According to PBEsol, PbAgTeF (P4/nmm) has a G_Hill of 21.80 GPa, a modulus of elasticity (Hill average) of 58.25 GPa, a C11 of 95.56 GPa, a C12 of 46.16 GPa and a C13 of 48.70 GPa.
According to PET-OMat-S (machine-learned potential), Zn2W2NbTa3 (I4mm) has a G_Hill of 83.79 GPa, a modulus of elasticity (Hill average) of 218.6 GPa, a highest zone-center phonon frequency of the computed cell of 221.7 cm⁻¹, a ΔE_mix vs. P4/mmm Nb2WZn and P4/mmm Ta2WZn of 0.245 meV atom⁻¹, a νH of 0.304 and a longitudinal wave velocity of the polycrystalline aggregate of 4.600 km/s.
At the PBEsol+SOC level, FrCsAgGaCl6 (F-43m) shows a G_Hill of 12.08 GPa, a modulus of elasticity (Hill average) of 32.38 GPa, a C11 of 46.05 GPa, a C12 of 27.53 GPa and a C44 of 14.44 GPa.
According to PET-OMat-S (machine-learned potential), Ru3IrSr8 (Pm-3m) has a G_Hill of 15.16 GPa, a modulus of elasticity (Hill average) of 39.18 GPa, a highest zone-center phonon frequency of the computed cell of 147.6 cm⁻¹, a νH of 0.292, a longitudinal wave velocity of the polycrystalline aggregate of 3.169 km/s and a vt (polycrystal) of 1.716 km/s.
At the PET-OMat-S (machine-learned potential) level, Al6PAs2Sb3 (P3m1) shows a G_Hill of 31.77 GPa, a modulus of elasticity (Hill average) of 80.56 GPa, a C11 of 102.5 GPa, a C12 of 39.17 GPa, a C13 of 29.39 GPa and a C33 of 119.3 GPa.
According to PET-OMAD-S (machine-learned potential), GaAgSiSe4 (I-4) has a G_Hill of 17.51 GPa, a modulus of elasticity (Hill average) of 45.11 GPa, a C11 of 52.12 GPa, a C12 of 18.56 GPa, a C13 of 32.20 GPa and a C33 of 53.45 GPa.
According to PET-OMat-S (machine-learned potential), Ni2PtRu3 (P3m1) has a G_Hill of 106.4 GPa, a modulus of elasticity (Hill average) of 278.9 GPa, a C11 of 424.7 GPa, a C12 of 175.5 GPa, a C13 of 148.0 GPa and a C33 of 417.9 GPa.
At the MACE-MPA-0 (machine-learned potential) level, Hf4CN3 (P4/mmm) shows a G_Hill of 160.4 GPa, a modulus of elasticity (Hill average) of 405.7 GPa, a C11 of 502.5 GPa, a C12 of 199.0 GPa, a C13 of 164.4 GPa and a C33 of 526.6 GPa.
At the MACE-MPA-0+D3(BJ) (machine-learned potential) level, GaInSSe (Cm) shows a G_Hill of 14.51 GPa, a modulus of elasticity (Hill average) of 37.05 GPa and a νH of 0.276.
According to PBEsol, Mg2BaO3 (P-3m1) has a G_Hill of 56.24 GPa, a modulus of elasticity (Hill average) of 144.5 GPa, a C11 of 171.1 GPa, a C12 of 87.68 GPa and a C13 of 60.25 GPa.
At the PBEsol level, Ga5In2As7 (R3m) shows a G_Hill of 35.64 GPa, a modulus of elasticity (Hill average) of 90.09 GPa, a C11 of 115.7 GPa, a C12 of 39.23 GPa, a C13 of 33.27 GPa and a C33 of 129.8 GPa.
According to PBEsol, CdMgBa10 (I4/mmm) has a G_Hill of 7.30 GPa, a modulus of elasticity (Hill average) of 17.73 GPa, a C11 of 18.55 GPa, a C12 of 7.74 GPa, a C13 of 7.24 GPa and a C33 of 13.12 GPa.
According to PET-OMat-S (machine-learned potential), BiAl2Sc2Sb (I4mm) has a G_Hill of 16.80 GPa, a modulus of elasticity (Hill average) of 46.07 GPa, a C11 of 98.81 GPa, a C12 of 38.60 GPa, a C13 of 45.50 GPa and a C33 of 79.76 GPa.
At the PET-OMat-S (machine-learned potential) level, Mn4S3Se (Cm) (remark: not the ground state) shows a G_Hill of 19.30 GPa, a modulus of elasticity (Hill average) of 51.53 GPa, a νH of 0.335, a longitudinal wave velocity of the polycrystalline aggregate of 4.714 km/s, a vt (polycrystal) of 2.346 km/s and a θD^el of 274.1 K.
At the SevenNet-l3i5+D3(BJ) (machine-learned potential) level, BiSrLi (P63/mmc) shows a G_Hill of 18.83 GPa, a modulus of elasticity (Hill average) of 48.15 GPa, a C11 of 74.78 GPa, a C12 of 28.04 GPa, a C13 of 26.07 GPa and a C33 of 37.38 GPa.
At the PBEsol level, Cs2Se2O5 (P1) shows a G_Hill of 3.40 GPa, a modulus of elasticity (Hill average) of 9.02 GPa, a νH of 0.327, a longitudinal wave velocity of the polycrystalline aggregate of 1.913 km/s, a vt (polycrystal) of 0.970 km/s and a θD^el of 109.7 K.
At the PET-OMat-S (machine-learned potential) level, PtCr5 (Cmmm) shows a G_Hill of 85.22 GPa, a modulus of elasticity (Hill average) of 198.7 GPa, a νH of 0.166, a longitudinal wave velocity of the polycrystalline aggregate of 4.666 km/s, a vt (polycrystal) of 2.954 km/s and a θD^el of 412.6 K.
At the PET-OMat-S (machine-learned potential) level, PtAl4Ga (P4/mmm) shows a G_Hill of 43.26 GPa, a modulus of elasticity (Hill average) of 111.5 GPa, a C11 of 146.7 GPa, a C12 of 53.18 GPa, a C13 of 65.25 GPa and a C33 of 129.7 GPa.
At the MACE-MPA-0 (machine-learned potential) level, NbTaCN (Pmn21) shows a G_Hill of 153.6 GPa, a modulus of elasticity (Hill average) of 396.1 GPa, a νH of 0.289, a longitudinal wave velocity of the polycrystalline aggregate of 6.765 km/s, a vt (polycrystal) of 3.685 km/s and a θD^el of 550.2 K.
According to PBEsol, In2Ag2TeSe3 (C2) has a G_Hill of 14.30 GPa, a modulus of elasticity (Hill average) of 39.23 GPa, a highest zone-center phonon frequency of the computed cell of 200.0 cm⁻¹, a ΔE_mix vs. I-42d AgInTe2 and I-42d AgInSe2 of 6.301 meV atom⁻¹, a νH of 0.372 and a longitudinal wave velocity of the polycrystalline aggregate of 3.455 km/s.
According to PBEsol+U, BaZrV2O8 (P-3m1) has a G_Hill of 26.80 GPa, a modulus of elasticity (Hill average) of 71.24 GPa, a C11 of 126.1 GPa, a C12 of 65.62 GPa and a C13 of 38.44 GPa.
At the PET-OMAD-S (machine-learned potential) level, TiWRu4Al2 (P4/mmm) shows a G_Hill of 126.9 GPa, a modulus of elasticity (Hill average) of 322.1 GPa, a C11 of 402.6 GPa, a C12 of 154.9 GPa, a C13 of 141.9 GPa and a C33 of 410.6 GPa.
According to PET-OMat-S (machine-learned potential), Zr8Fe3Ge (P422) (remark: doubtful: it relaxed to a cell whose proportions differ from the given one's by over 8%) has a G_Hill of 25.10 GPa, a modulus of elasticity (Hill average) of 69.46 GPa, a C11 of 139.7 GPa, a C12 of 100.7 GPa, a C13 of 70.85 GPa and a C33 of 137.8 GPa.
According to PET-OMat-S (machine-learned potential), Mn2FeCoHfZrSi4 (P2) has a G_Hill of 76.77 GPa, a modulus of elasticity (Hill average) of 199.2 GPa, a highest zone-center phonon frequency of the computed cell of 492.6 cm⁻¹, a ΔE_mix vs. C222 Mn2Fe2HfZrSi4 and C222 Mn2Co2HfZrSi4 of -8.826 meV atom⁻¹, a νH of 0.297 and a longitudinal wave velocity of the polycrystalline aggregate of 6.089 km/s.